First-principles data

With r2SCAN, we obtain for MgPdSb (P6_3mc, no. 186) an enthalpy of formation of -0.61 eV atom⁻¹.
With r2SCAN, we obtain for CsSn(CO3)F (Cm, no. 8) an enthalpy of formation of -1.88 eV atom⁻¹.